Task: estimate the B2GP-PLYP-D3(BJ)//ωB97X-D3(BJ) result for the dissociative attachment process e + IrOCl2 → O + IrCl2⁻ in the gas phase (remark: not checked against measurements).
Answer: thermodynamic threshold energy at 0 K 1.52 eV

Task: estimate the PBE0-D3(BJ)//ωB97X-D3(BJ) result for the gas-phase ion-pair formation e⁻ + styrene → Ph⁻ + C2H3⁺ + e⁻ (remark: not checked against measurements).
Answer: thermodynamic threshold energy at 0 K 12.64 eV

Task: estimate the ωB97M-V//ωB97X-D3(BJ) result for the gas-phase dissociation CClI → CI + Cl (remark: not checked against measurements).
Answer: bond cleavage energy at 0 K 3.46 eV

Q: What does r²SCAN+rVV10 give for Ca- and Mo-codoped o-HfO2 (Pca2₁), Ca at 6.25% and Mo at 6.25% of the cation sublattice (fully relaxed, single Hf28Ca2Mo2O64 SQS)?
A: The effective coordination number around Ca is 6.7, the average length of bonds to Ca is 2.291 angstrom, the effective coordination number around Hf is 6.6, the average length of bonds to Hf is 2.127 angstrom, the effective coordination number around Mo is 6.1 and the average length of bonds to Mo is 1.962 angstrom.

Task: estimate the HSE06 on r²SCAN+rVV10 geometries result for In-doped tetragonal (P42/nmc) HfO2 with In on 6.25% of cation sites and compensating vacancies on 1.56% of O sites (Hf30In2O63 SQS supercell, one configuration, matched to the polar phase's (111) plane at -2% biaxial strain, own lowest-energy orientation) (remark: not checked against measurements; the tetragonal cell is distorted, and is tetragonal only on average).
Answer: calculated E_g (counting any defect levels) 5.51 eV

Q: What does r2SCAN give for F occupying the oxygen site in amorphous 3:1:2 In-Ga-Zn oxide (charge: +1, species: fluoride, F neighbors: In 2.10 Å, In 2.20 Å, In 2.30 Å) (remark: a learned potential made the glass)?
A: The highest harmonic vibrational frequency of the defect atoms (host fixed) is 423 cm⁻¹ and the AIM charge q(F) of that atom is -0.78 e.

Q: What does r2SCAN give for an O atom (bonded to 1 Ga and 3 Zn; 3.24 Å from the defect) at interstitial H (charge -1; as a hydroxyl; nearest metals Zn at 2.4 Å, Zn at 2.5 Å, Zn at 2.6 Å, Ga at 2.6 Å and Zn at 3.0 Å) in amorphous multicomponent oxide with In, Ga and Zn cations in a mole ratio of 1:3:6 (remark: not checked against measurements; a learned potential made the glass; metals trap two of the electrons, and in HSE06 such forms are almost never as stable as charge +1; includes a lasting rearrangement of the glass; without the cell's charged background, about 0.2 eV higher per unit of positive charge; with the core hole its sign may differ)?
A: The O 1s BE shift (initial state only) vs. mean O BE of the defect-free film is 0.23 eV and the ΔE_B(O 1s, initial state) with respect to the same site in the defect-free cell is 0.17 eV.

Task: estimate the a mean-field microkinetic model on rev-vdW-DF2 (worse than guessing on published processes) result for thermally activated ALD of NiAl by successive exposure of the mixed aluminum/nickel-terminated NiAl(110) surface to NiCl2, Al(N(CH3)2)3 and H2 (doses: 10 Pa for 2 s then 100 Pa for 10 s then 100 Pa for 10 s, with 5 s purges) (remark: this model missed its lab check; growth from the precursor alone may be false; rests on which adsorbates are assumed to crowd each other; the film may be impure; a dose's limit may be the assumed depth at some temperatures; near this end, growth may be false, as a reactant would probably just condense).
Answer: T_low of the atomic layer deposition window, scanned from 50 to 400 °C 200 °C and top of the ALD temperature window over a 50 to 400 °C sweep 200 °C

Task: estimate the r²SCAN ΔSCF on HSE06 geometries result for an In atom (bonded to 6 O at 2.06 to 2.33 Å; 3.5 Å from the defect's centre; 4.3 Å into the amorphous InGaZnO4 from the interface) at a Ga vacancy with added 2 H (charge +1; 2.0 Å into the amorphous InGaZnO4 from the interface) in a stack of amorphous Al2O3 on amorphous InGaZnO4 (remark: atoms' shifts narrowly missed their lab check; one small model of the interface; includes a wider rearrangement of the stack; a lower structure may be missing).
Answer: In 3d core-level shift relative to the same atom in the defect-free structure -0.26 eV

Task: estimate the binary-encounter-Bethe (BEB) theory on Hartree-Fock orbitals with an ωB97M-V threshold result for gaseous HfHCl3 (name: trichlorohydridohafnium) (remark: not checked against measurements; Hartree-Fock's electronic state may differ from DFT's).
Answer: Maxwellian-averaged ionization rate coefficient at an electron temperature of 2 eV 1.5e-16 m³/s, Maxwellian-averaged ionization rate coefficient at an electron temperature of 3 eV 1.8e-15 m³/s, Maxwellian-averaged ionization rate coefficient at an electron temperature of 5 eV 1.5e-14 m³/s and Maxwellian-averaged ionization rate coefficient at an electron temperature of 10 eV 8.6e-14 m³/s

Task: estimate the ωB97M-V//ωB97X-D3(BJ) result for the gas-phase abstraction Ni(tmeda)Cl2 + H → Ni(tmeda)Cl + HCl (tmeda: tetramethylethylenediamine).
Answer: Eckart tunnelling correction κ for the highest-energy TS at 100 °C 1, Eckart tunnelling correction κ for the highest-energy TS at 200 °C 1, Eckart tunnelling correction κ for the highest-energy TS at 300 °C 1 and Eckart tunnelling correction κ for the highest-energy TS at 400 °C 1

Q: What does PBEsol on r²SCAN geometries give for interstitial Na in amorphous TaN (inserted into the largest voids, then relaxed, average over sites) (remark: not checked against measurements; a learned potential made the glass)?
A: The heat of solution relative to bulk Na is 0.63 eV.

Task: estimate the harmonic transition-state theory on rev-vdW-DF2 result for the reaction Ru(EtCp)(dmpd)* → Ru(dmpd)* + (EtCp)* on Ru(0001) (dmpd: 2,4-dimethylpentadienyl) (remark: this method missed its lab check on barriers; a lower path, on which other bonds change too, may exist; DFT didn't follow the whole path; the saddle is mainly another motion than the bond's breaking).
Answer: log10 k_b (s⁻¹ per site, unit coverages) at 300 °C -17.1 and log10 of the reaction probability per incident gas molecule at 300 °C -0.1

Task: estimate the CCSD(T)//ωB97X-D3(BJ) result for the gas-phase dissociative electron attachment e⁻ + IrCl4 → IrCl3 + Cl⁻ (remark: not checked against measurements).
Answer: thermodynamic threshold energy at 0 K -1.36 eV

Task: estimate the transition-state theory on PBEsol with r²SCAN+rVV10's prefactor result for a homoepitaxial Cu adatom at a close-packed step on Cu(100) (remark: the same calculation in r2SCAN+rVV10 missed its lab check on barriers).
Answer: intralayer hop rate per path on the terrace, 25 °C 100 s⁻¹, intralayer hop rate per path on the terrace, 100 °C 13000 s⁻¹, intralayer hop rate per path on the terrace, 250 °C 3.5e+06 s⁻¹ and intralayer hop rate per path on the terrace, 400 °C 7.6e+07 s⁻¹

Q: What does CCSD(T)//ωB97X-D3(BJ) give for the gas-phase dissociative electron attachment e⁻ + HfOBr2 → HfBr2⁻ + O (remark: not checked against measurements)?
A: The thermodynamic threshold energy at 0 K is 5.89 eV.